Calculated properties

formula & symmetry & system & theory & remark & result \\
\hline
ZrTcP & P-62m & (11-21) surface & PET-MAD, on structures that it relaxed and DFT didn't & on the ZrP side of (11−21), nearest to Tc & dissociation barrier of adsorbed N2 (MLIP, on MLIP-relaxed structures) 1.02 eV; energy of the N2 dissociation transition state, optimised and evaluated with a machine-learned interatomic potential -0.16 eV; MLIP energy of adjacent coadsorbed N2 fragments (MLIP-relaxed structures) -2.08 eV \\
B2 ZrRu(110) surface & Pm-3m, no. 221 & - & PET-MAD, on structures that it relaxed and DFT didn't & on (110), nearest to Ru & dissociation barrier of adsorbed N2 (MLIP, on MLIP-relaxed structures) 1.00 eV; energy of the N2 dissociation transition state, optimised and evaluated with a machine-learned interatomic potential -0.52 eV; MLIP energy of adjacent coadsorbed N2 fragments (MLIP-relaxed structures) -1.05 eV \\
HoTcSi(101) surface & Pnma, no. 62 & - & PET-MAD, on structures that it relaxed and DFT didn't & on (101), nearest to Tc & dissociation barrier of adsorbed N2 (MLIP, on MLIP-relaxed structures) 1.00 eV; MLIP energy of adjacent coadsorbed N2 fragments (MLIP-relaxed structures) -1.31 eV \\
Hf3Mo2C4(31-2) surface & C2/m, no. 12 & - & PET-MAD, on structures that it relaxed and DFT didn't & on (31−2), nearest to Hf and Mo & dissociation barrier of adsorbed N2 (MLIP, on MLIP-relaxed structures) 0.42 eV; energy of the N2 dissociation transition state, optimised and evaluated with a machine-learned interatomic potential -0.49 eV; MLIP energy of adjacent coadsorbed N2 fragments (MLIP-relaxed structures) -3.85 eV \\
ScRhSi(101) surface & Pnma, no. 62 & - & PET-MAD, on structures that it relaxed and DFT didn't & on (101), nearest to Si & dissociation barrier of adsorbed N2 (MLIP, on MLIP-relaxed structures) 0.74 eV; energy of the N2 dissociation transition state, optimised and evaluated with a machine-learned interatomic potential -0.06 eV; MLIP energy of adjacent coadsorbed N2 fragments (MLIP-relaxed structures) -2.07 eV \\
NdMg2Ni(010) surface & Cmcm, no. 63 & - & PET-MAD, on structures that it relaxed and DFT didn't & on (010), nearest to Mg and Ni & dissociation barrier of adsorbed N2 (MLIP, on MLIP-relaxed structures) 0.37 eV; MLIP energy of adjacent coadsorbed N2 fragments (MLIP-relaxed structures) -3.15 eV \\